Calculated properties

When Mo(CO)6 adsorbed on amorphous SiO$_2$ surface with 4.1 F atoms per nm² (1.45 nm² cell, gas at 10 Pa) is calculated with transition-state theory on HSE06-D3(BJ)//r2SCAN+rVV10 (remark: not checked against measurements; one patch of a glass that a learned potential made; the slab has a lower form), the common logarithm of the fraction of sites occupied by the intact molecule at equilibrium at 250 °C, disregarding reactions is -6.9.
When the reaction SiH4(g) → SiH3* + H* (dissociative adsorption) at two neighbouring top atoms (bare Si and bare Si) on 4H-polytype SiC(0001) otherwise covered by H (0.98 nm² cell) is calculated with r2SCAN+rVV10, the Si–Si distance for the bond formed in the reaction, in the product is 2.39 Å and the d_H-Si (new bond, final state) is 1.49 Å.
When the reactant complex of the gas-phase protolysis RhCp(CO)2 + HCOOH → Rh(HCOO)(CO)2 + CpH (singlet) is calculated with ωB97X-D3(BJ), the d(Rh–C) for the bond broken by the reaction is 2.22 Å, the bond order (Mayer) of the Rh–C bond broken on going from reactants to products is 1.80, the d(H–O) for the bond broken by the reaction is 0.99 Å, the bond order (Mayer) of the H–O bond broken on going from reactants to products is 0.91, the Rh–O distance (bond formed in the reaction) is 3.42 Å and the Mayer bond order of the new Rh–O bond made by the reaction is 0.00.
We ran transition-state theory on optB88-vdW//r2SCAN+rVV10 on tetrakis(ethylmethylamido)hafnium adsorbed on a full inhibitor layer of acetylacetone (enol) (bound by Hacac → C5H7O2* + ½ H2; 2.5 per nm²), less one molecule per cell, on Ru(0001) (clean surface) (1.57 nm² cell) (remark: not checked against measurements; with estimated vibrations) and found that its Arrhenius activation energy of molecular desorption at 250 °C is 1.35 eV, its log10 of the rate coefficient for molecular desorption in s⁻¹ at 150 °C is 4.4, its log10 of the rate coefficient for molecular desorption in s⁻¹ at 250 °C is 7.5 and its log10 of the rate coefficient for molecular desorption in s⁻¹ at 350 °C is 9.5.
When the reaction SiH2Cl* → SiHCl* + H* (decomposition of an adsorbed fragment; the group's H moves to a surface Si atom that is two bonds from its site, and its Si atom bonds to a surface Ge atom that is two bonds from its site) at the two atoms of one dimer (Si-SiH2Cl and Si-Cl) on otherwise clean Si$_{0.5}$Ge$_{0.5}$(001)-(2×1) strained to the Si lattice constant (−2.0%) (2.36 nm² cell) is calculated with RPBE//r2SCAN+rVV10 (remark: not checked against measurements; one random arrangement of the alloy), the reaction energy to the product, at the best site found is -0.46 eV.
We ran LAK on r2SCAN geometries on an O atom (bonded to 2 Ga and 1 Zn; 2.51 Å from the defect) at an O vacancy (charge 0; the missing O was bonded to 3 Ga; nearest metals Ga at 1.6 Å, Ga at 1.7 Å, Ga at 2.4 Å, Ga at 2.8 Å and Zn at 3.1 Å) in a-GaZnO (Ga:Zn = 2:1) (remark: such values missed their lab check; a learned potential made the glass; includes a lasting rearrangement of the glass) and found that its ¹⁷O quadrupole coupling constant (C_Q) is 5.12 MHz.
When a B atom (bonded to 3 Cl, and to N of the surface) of intact adsorbed BCl3 on Si(100)-(2×1):H,NH$_2$ with one of each on every dimer and all NH$_2$ along the same edge of the row (coverage 0.85 per nm²) is calculated with r2SCAN on r2SCAN+rVV10 geometries, the atoms-in-molecules (AIM) charge on B in the ground state is 2.10 e, the B Bader charge (core-hole state, incl. hole charge) is 0.73 e and the core-hole-induced increase in the adsorbate's Bader electron count (overestimates CT) is 0.60.
We ran hybrid DFT (HSE06) on the (O$_{i}$–Si$_{In}$) defect complex in bixbyite diindium trioxide (space group No. 206) (in its lowest form at each charge) (remark: not checked against measurements) and found that its (+/−) CTL above the VBM is 2.25 eV, its d(E$_T$ − E$_V$)/dp, +1/-1 level is 30 meV/GPa and its pressure coefficient of E$_C$ − ε(+1/-1) is 7 meV/GPa.